{"formula": "AsZn2", "sg": "No. 129", "xc": "hybrid DFT (HSE06)", "computed energy band gap [eV]": 0.00}